DFT results

Within r²SCAN+rVV10, Tl2TeCl6 in Fm-3m, cubic is found to have a conduction-band density of states effective mass of 1.40 mₑ, an electron effective mass in the lightest direction of 0.54 mₑ, a maximum directional electron effective mass of 0.54 mₑ, a CB to CB+1 separation ΔE at the CBM k-point of 1.22 eV, a density of states effective mass of holes mdh of 9.62 mₑ and an effective hole mass mh* along the direction of smallest mass of 2.85 mₑ.
Within r²SCAN+rVV10, CsInSiO4 in Imm2 is found to have a conduction-band density of states effective mass of 0.48 mₑ, an electron effective mass in the lightest direction of 0.48 mₑ, a maximum directional electron effective mass of 0.51 mₑ, a CB to CB+1 separation ΔE at the CBM k-point of 2.51 eV, a density of states effective mass of holes mdh of 4.57 mₑ and an effective hole mass mh* along the direction of smallest mass of 2.69 mₑ.